{"compound": "TiO2", "space_group": "I41/amd, #141", "system": "anatase structure, in tension along [001], other stresses relaxed", "method": "r2SCAN", "remark": "past the first instability in r2SCAN", "smallest titanium–oxygen separation at maximum stress between atoms that were neighbours at zero strain [Å]": 1.89, "maximum Ti–O bond length at peak stress (bonds as defined in the unstrained crystal) [Å]": 2.28}